crystal; symmetry; system; method; remark; per-atom excess energy E_exc vs. bulk (0 K) [eV/atom]; excess energy normalized by the nominal surface area at 0 K [J/m2]
palladium monosilicide; Pnma, No. 62; isolated 1.38 nm thick (010) slab, 8 atomic layers; PBEsol on rescaled r2SCAN geometries; not checked against measurements; 0.210; 1.59
Ru2Si; Pnma, No. 62; free-standing [010] nanowire (d = 0.79 nm), 15 atoms per repeat, as Ru10Si5; PBEsol on rescaled r2SCAN geometries; not checked against measurements; 1.252; 3.06
tantalum carbide; Fm-3m, No. 225; free-standing [110] nanowire (d = 0.79 nm), 14 atoms per repeat, as Ta7C7; RPBE on rescaled r2SCAN geometries; not checked against measurements; 1.054; 2.97
hafnium nitride; Fm-3m, No. 225; free-standing [110] nanowire (d = 0.8 nm), 14 atoms per repeat, as Hf7N7; RPBE on rescaled r2SCAN geometries; not checked against measurements; 0.779; 2.14